## a single Co adatom on Cu(100) under 1.5% of biaxial compression
r2SCAN+rVV10 results
d_min(adatom–Cu) at the lowest-energy adsorption site: 2.40 Å
h_ad at the global-minimum site (zero at the clean surface's outermost atom): 1.64 Å
Bader charge at the most stable site: 0.15 e
magnitude of the Hirshfeld atomic spin population N↑ − N↓ of the adatom at the minimum-energy site: 2.13 μB